Simulation summary

We ran r2SCAN meta-GGA on a Zn atom (bonded to 4 O; 3.74 Å from the defect) at interstitial H (charge -1; as H on metal; nearest metals Ga at 1.5 Å, Ga at 2.8 Å, Zn at 3.0 Å, Ga at 3.1 Å and Zn at 3.7 Å) in a-InGaZnO4 at a low density of 5.24 g/cm³ (remark: such values missed their lab check; a learned potential made the glass; usually not the lowest form at this charge) and found that its QCC C_Q for Zn-67 is -31.6 MHz and its quadrupole asymmetry parameter η is 0.59.